Computed values

monoclinic Cd1 Cu1 Ga1 S3 (Cm), +1.5% biaxial strain in the (001) plane; r²SCAN; lowest optical phonon at the zone centre (negative if imaginary) 59.42 cm⁻¹
SnZnSeTe (Pm); SevenNet-l3i5 (machine-learned potential); lowest optical phonon at the zone centre (negative if imaginary) 34.95 cm⁻¹
Mo2BGe (P63/mmc); GGA-PBEsol; lowest optical phonon at the zone centre (negative if imaginary) 108.9 cm⁻¹; resistivity from phonons at 300 K (in the basal plane) 32.90 μΩ cm; resistivity from phonons at 300 K (along c) 26.00 μΩ cm; electron-phonon coupling constant λ 0.711; electrons' mean free path at 300 K 4.312 nm
rhombohedral Br2 Cs1 Rb1 (R-3m); r²SCAN; lowest optical phonon at the zone centre (negative if imaginary) 53.96 cm⁻¹; mean electronic relative permittivity 2.434; long-wavelength refractive index (mean over directions) 1.560; birefringence (extraordinary less ordinary index) 0.003
rhombohedral Ga4 P4 S1 Zn1 (R3m); r²SCAN; lowest optical phonon at the zone centre (negative if imaginary) 57.55 cm⁻¹
orthorhombic As1 Ga1 In4 Sb4 (Imm2), +1.2% biaxial strain in the (001) plane; GGA-PBEsol; lowest optical phonon at the zone centre (negative if imaginary) 33.69 cm⁻¹
orthorhombic In1 Sb1 Se3 (Cmc21), +3% uniaxial strain along [100]; rVV10; lowest optical phonon at the zone centre (negative if imaginary) 32.27 cm⁻¹
brookite titania, +1.6% uniaxial strain along [001]; r²SCAN; lowest optical phonon at the zone centre (negative if imaginary) 118.1 cm⁻¹; mean electronic relative permittivity 6.331; long-wavelength refractive index (mean over directions) 2.516; vs lab value: unstrained TiO2 (brookite, Pbca): refractive index 2.7; unstrained TiO2 (rutile, P42/mnm): electronic permittivity 7
tetragonal Ba2 N4 Ti1 Zr1 (P4mm), +2.4% biaxial strain in the (001) plane, other dimensions held; GGA-PBEsol; lowest optical phonon at the zone centre (negative if imaginary) 70.30 cm⁻¹
NaCuInGaTe4 (I-4); PET-OMAD-S (machine-learned potential); lowest optical phonon at the zone centre (negative if imaginary) 27.32 cm⁻¹
monoclinic F6 In2 Zr1 (C2/m), +2% uniaxial strain along [100], other dimensions held; GGA-PBEsol; lowest optical phonon at the zone centre (negative if imaginary) 38.21 cm⁻¹; mean electronic relative permittivity 3.273; long-wavelength refractive index (mean over directions) 1.809
orthorhombic Al2 S2 Se1 (Imm2); BEEF-vdW; lowest optical phonon at the zone centre (negative if imaginary) 60.77 cm⁻¹
trigonal As3 B2 Ga1 (P3m1); MACE-MPA-0 (machine-learned potential); lowest optical phonon at the zone centre (negative if imaginary) 68.74 cm⁻¹
Sn3Pt2S8Se2 (P3m1); r2SCAN+D3(BJ); lowest optical phonon at the zone centre (negative if imaginary) 14.34 cm⁻¹
trigonal As2 Eu1 Mg2 (P-3m1), -1% biaxial strain in the (0001) plane; GGA-PBEsol; lowest optical phonon at the zone centre (negative if imaginary) 105.7 cm⁻¹
BaPt4Cd (F-43m), on the lattice of BaPt4In; HSE; lowest optical phonon at the zone centre (negative if imaginary) 63.08 cm⁻¹